HSE06 gives KCl2 (space group I4/mmm) (on the lattice of RbCl2) an avg. NN distance r_NN of 2.694 Å and a mean distance between the potassium site and the 5 closest atoms of 3.244 Å. HSE06 predicts that RuCo2Ga (space group Fm-3m) (cell parameters taken from FeCo2Ga) has a net spin moment of 1.26 μ_B/atom. HSE12 gives Pt5Au (space group P4/mmm) an average volume per atom of 15.5 Å³/atom. r2SCAN gives Ba2NF (space group R-3m) (at p = 2 GPa) an average volume per atom of 22.1 Å³/atom. DD-RSH-CAM gives scandium tantalate (ScTaO4) (space group I-4m2) (ε_[001] = -1.5%, uniaxial) a theoretical lowest direct bandgap of 5.481 eV. rVV10 gives PbCdTe2 (space group P3m1) (remark: without LO-TO splitting) a highest phonon wavenumber at q = 0 (without LO–TO splitting) of 157 1/cm. HISS gives WReTeSe3 (space group Pmn21) a D(E) averaged from about 0.4 eV below to about 0.4 eV above E_F of 0.307 states/eV per atom. r2SCAN+D3(BJ) gives MgIn2Se2S2 (space group P1) a conduction-band effective mass of 0.23 m_e. r2SCAN predicts that Ga3InN3As (space group P3m1) has an average volume per atom of 15.1 Å³/atom. DD-r2SCANH gives I8BrCl3 (space group P1) (-2.25% biaxial strain in the (100) plane) a theoretical energy gap of 2.60 eV. PET-OMat-S (machine-learned potential) predicts that HfZn7 (space group Fm-3m) has a min. optical phonon freq. at Γ (imag. as negative) of -51.80 1/cm. optB86b-vdW predicts that Y3AlN4 (space group R3m) has a theoretical energy gap of 1.53 eV. PBEsol gives ordered Cs0.5K0.5NaTe (space group P4mm) a low-frequency dielectric constant of 9.6. PET-OMat-S (machine-learned potential) gives CaPd2 (space group Imma) a min. optical phonon freq. at Γ (imag. as negative) of 43.71 1/cm. PBEsol predicts that NaTlSe2S (space group Cm) has a theoretical energy gap of 0.60 eV. r2SCAN gives Ba2AuCu (space group R3m) (ε_[1-100] = +2.4%, uniaxial) a min. optical phonon freq. at Γ (imag. as negative) of 43.75 1/cm. SevenNet-l3i5 (machine-learned potential) gives ordered CdSiP0.5Sb0.5As (space group C2) a formation enthalpy of -0.09 eV per atom. r2SCAN predicts that MgTiIrRh (space group F-43m) (remark: doubtful) has a ρ(300 K) of 11.5 uOhm cm. r2SCAN gives YIrGa5 (space group P4/mmm) a D(E) averaged from about 0.2 eV below to about 0.2 eV above E_F of 0.257 states/eV per atom. r2SCAN gives lutetium oxysulfide (Lu2O2S) (space group P63/mmc) (cell parameters taken from Sc2O2S) an avg. NN distance r_NN of 2.235 Å and a mean distance between the lutetium site and the 4 closest atoms of 2.143 Å. HSE06 predicts that Rb2CaCl2Br2 (space group I4/mmm) has a conduction-band effective mass of 0.40 m_e. EV93 gives MgSnBr6 (space group R-3) ((0001) biaxial strain, ε_∥ = +3%, ε_⊥ = 0) an average electronic part of the relative permittivity of 4.285 and an orientationally averaged refractive index in the long-wavelength limit of 2.070. GFN1-xTB (tight binding) predicts that zirconium trisulfide (ZrS3) (space group P21/m) (ε_[010] = +1.5%, uniaxial) (remark: doubtful: it relaxed to a cell whose proportions differ from the given one's by over 8%) has a min. optical phonon freq. at Γ (imag. as negative) of 78.56 1/cm. PBEsol gives NaAgZnSiTe4 (space group I-4) a formation enthalpy of -0.28 eV per atom. r2SCAN predicts that Rb2LiBi (space group Cmcm) has an average volume per atom of 41.6 Å³/atom. rVV10 gives CIn4Cl6O (space group R3m) a min. optical phonon freq. at Γ (imag. as negative) of -60.35 1/cm. HISS gives Al2SeSCl2 (space group P-1) a theoretical energy gap of 5.25 eV. HISS gives Ga3AlBN5 (space group R3m) a theoretical lowest direct bandgap of 4.671 eV. PET-MAD-S 1.6 (machine-learned potential) gives NaGaS2 (space group P-3m1) a min. optical phonon freq. at Γ (imag. as negative) of 113.1 1/cm, an average κ_L at 300 K of 2.651 W/m·K, a basal-plane (⊥ c) lattice thermal conductivity at T = 300 K of 2.934 W/m·K, a c-axis phonon thermal conductivity κ_ph at T = 300 K of 2.084 W/m·K and a direction-averaged lattice contribution to the thermal conductivity at 300 K with every element isotopically pure of 2.655 W/m·K. vdW-DF2 predicts that SrZn4Pd (space group P-6m2) has a formation enthalpy of -0.41 eV per atom. GFN1-xTB (tight binding) gives ordered Si0.5Ge0.125Sn0.375 (space group Pmm2) a bulk modulus of 72 GPa. r2SCAN predicts that YGa4ScN6 (space group P3m1) (cell parameters taken from YGa4AlN6) has a theoretical energy gap of 2.65 eV.